Computed values

With PET-OMAD-S (machine-learned potential), we obtain for tetragonal BIr (P4/nmm, No. 129) a V/N of 11 Å³/atom.